Calculated properties

formula & space group & case & theory & remark & electron work function [eV] \\
\hline
Sr2PtIn2 & C2/m & (001) surface, ending in In over Sr & r²SCAN & - & 3.46 \\
Co2Ir3 & R-3m & (10-11) surface, ending in Co over Co & r²SCAN & - & 4.80 \\
Tm2NiSn6 & Cmmm & (010) surface, ending in 2 Sn over Ni & r²SCAN & - & 4.40 \\
LaSbTe & P4/nmm & (101) surface, ending in Te over Sb & r²SCAN+rVV10 & - & 4.99 \\
GdRh3B2 & P6/mmm & (0001) surface, ending in half a plane of Rh over GdB2 & r²SCAN & - & 4.03 \\
La-Ni-Al compound La$_2$Ni$_2$Al & C2/c, No. 15 & (100)-oriented surface, terminated by La over Ni & r²SCAN & - & 2.33 \\
orthorhombic CaVO$_3$ (100) surface & Pnma, No. 62 & terminated by 2 O over Ca & r²SCAN & - & 4.09 \\
Ba3Ag & Cmcm & (010) surface, ending in Ba over 2 Ba & r²SCAN & - & 2.64 \\
double perovskite LiBa$_2$OsO$_6$ (100) surface & - & terminated by LiOsO$_4$ over O & r²SCAN & - & 5.84 \\
Pt2B & Pnnm & (100) surface, ending in half a plane of B over 2 Pt & r²SCAN & - & 5.53 \\
η-Zr$_4$Pd$_2$O (100) surface & - & terminated by half a layer of Zr over Zr & r²SCAN & - & 3.46 \\
PrCu3Ru4O12 & Im-3 & (100) surface, ending in PrCu3O4 over 2 O & r²SCAN & - & 3.62 \\
Sr-Cu-Sn compound SrCu$_2$Sn$_2$ & C2/m, No. 12 & (100)-oriented surface, terminated by Sn over Cu & r²SCAN & - & 4.43 \\
dysprosium monophosphide (111) surface & Fm$\bar{3}$m, No. 225 & terminated by half a layer of Dy over P & r²SCAN & - & 1.85 \\
copper platinum fluoride (CuPt$_2$F$_{12}$) & P$\bar{1}$, No. 2 & (001)-oriented surface, terminated by F over F, F and Pt & r²SCAN+rVV10 & The work function lies outside the usual range, so it may be wrong & 9.46 \\
Ni$_4$GeSi$_3$ (100) surface & Pm, No. 6 & terminated by Si over 2 Ni & r²SCAN & - & 4.93 \\
Y-Au-Al compound Y$_4$AuAl$_{12}$ & Im$\bar{3}$m, No. 229 & (110)-oriented surface, terminated by half a layer of Al over Y$_2$AuAl$_2$ & r²SCAN & - & 4.02 \\
CuFeCr4S8 & F-43m & (331) surface, ending in half a plane of S over Cr, Fe, half a plane of S, 2 S, 2 Cr (out of 3 Cr) and 2 S & r²SCAN & - & 5.79 \\
Sc4BS3 & Cmmm & (010) surface, ending in Sc over 2 S & r²SCAN & - & 2.79 \\
lanthanum vanadium germanide (LaVGe$_3$) & P6$_3$/mmc, No. 194 & (10$\bar{1}$1)-oriented surface, terminated by half a layer of Ge over V & r²SCAN & - & 4.67 \\
B2 TiRh (111) surface & Pm$\bar{3}$m, No. 221 & terminated by half a layer of Rh over Ti & r²SCAN & - & 3.84 \\
Cu$_2$HgSnTeS$_3$ (20$\bar{1}$) surface & Cm, No. 8 & terminated by Cu$_2$TeS over Sn & r²SCAN & - & 5.39 \\
barium titanium ruthenium oxide (Ba$_4$TiRu$_3$O$_{12}$) & R$\bar{3}$m, No. 166 & (01$\bar{1}$2)-oriented surface, terminated by BaO$_2$ over O & r²SCAN & - & 3.71 \\
yttrium iron gallium carbide (Y$_2$FeGaC) & P4/mmm, No. 123 & (110)-oriented surface, terminated by FeGaC over 2 Y & r²SCAN & - & 4.65 \\
iridium(VI) oxide (10$\bar{1}$1) surface & R$\bar{3}$c, No. 167 & terminated by O over O and Ir & r²SCAN & - & 7.11 \\
copper iron tin sulphide (110) surface & P$\bar{4}$2m, No. 111 & terminated by FeSnS$_2$ over S & r²SCAN & - & 5.41 \\
Sc-V-Pt-Sn compound ScVPt$_2$Sn$_2$ & Pmn2$_1$, No. 31 & (011)-oriented surface, terminated by Pt$_{0.5}$Sn (out of ScPtSn) over VPtSn & r²SCAN & - & 4.34 \\
aluminum vanadium oxide (AlV$_2$O$_4$) & I4$_1$/amd, No. 141 & (001)-oriented surface, terminated by half a layer of V$_2$O$_4$ over Al & r²SCAN & - & 4.14 \\
HoZrSb & I4/mmm & (001) surface, ending in Ho over Sb & r²SCAN+rVV10 & - & 2.60 \\
tungsten molybdenum nickel boride (WMoNiB$_2$) & Imm2, No. 44 & (112)-oriented surface, terminated by B over W & r²SCAN & - & 4.98 \\
Mn3Co20B6 & Fm-3m & (100) surface, ending in B over 2 Mn & r²SCAN & - & 4.12 \\
Mg13Ir3 & R-3c & (10-11) surface, ending in half a plane of Mg over Mg, Mg2Ir, Mg, 2 Mg, Mg, Ir, 3 Mg, Ir, Mg and 2 Mg & r²SCAN & - & 3.48 \\